compound; space group; system; method; computed lowest direct bandgap [eV]
tetragonal ordered Mg₀.₂Cd₀.₄Zn₀.₄O; I4̄m2; (001)-plane biaxial strain: -0.8%; PBEsol; 0.337